- Mg3Ir2ZnSi2 (#8): vdW-DF2 DOS near EF (about ±0.4 eV) 0.235 states/eV per atom
- Ti3Ni2Al (P4/mmm): DFT-r2SCAN a 2.879 angstrom, length of lattice vector c 10.35 angstrom, density 5.573 g/cm³, nearest-neighbor distance averaged over all atoms 2.617 angstrom, mean interatomic distance between nickel and its 13 nearest neighbouring atoms 2.703 angstrom